Simulation summary

According to r2SCAN on HSE06 geometries, a Cu_Ti center in anatase (titanium dioxide) (charge -2, spin 1/2, about C2v symmetry, nucleus: Ti with 6 O at 1.83 to 2.02 Å, 2.99 Å from the atom with the most spin, mean of 4 alike) (remark: hardly checked against measurements for such a metal; in a test radical the isotropic part was over 25% off the all-electron value) has a ⁴⁷Ti Fermi contact term a_iso of 0.65 MHz and a ⁴⁷Ti anisotropic hyperfine coupling b (A∥ = a + 2b) of -0.14 MHz. According to r2SCAN on HSE06 geometries, a V_Ti center in tetragonal strontium titanate [I4/mcm, No. 140] (charge -1, spin 1/2, about C1 symmetry, nucleus: Ti with 6 O at 1.78 to 2.39 Å, 3.39 Å from the atom with the most spin) (remark: this charge is never the stable one; the state is in doubt; some of the distortion may be the host's own; in a test radical the isotropic part was over 25% off the all-electron value) has a ⁴⁷Ti Fermi contact term a_iso of 0.25 MHz and a ⁴⁷Ti anisotropic hyperfine coupling b (A∥ = a + 2b) of -0.91 MHz. At the r2SCAN on HSE06 geometries level, a Ti_i center in monoclinic hafnium oxide [P2_1/c, No. 14] (charge +1, spin 1/2, about Ci symmetry, nucleus: Ti with 6 O at 2.02 to 2.52 Å and 2 Hf at 2.51 Å, part of the defect and with the most spin) (remark: transition-metal guests' couplings missed their lab check; much of the isotropic part may be the PAW potential's error; the orbital term is left out, and may be large; in a test radical the isotropic part was over 25% off the all-electron value) shows a ⁴⁷Ti Fermi contact term a_iso of -8.65 MHz.